DFT results

[PBEsol] AlGaIn2O6 (R3, no. 146): lattice constant a = 5.236 Å, lattice constant c = 13.76 Å, density = 6.440 g/cm³, mean distance to the nearest neighbour = 1.977 Å
[r²SCAN] In6AsSb5 (Cm, no. 8): lattice constant a = 19.93 Å, lattice constant b = 4.591 Å, lattice constant c = 9.187 Å, density = 5.573 g/cm³, mean distance to the nearest neighbour = 2.775 Å, β of the conventional cell = 103.3 °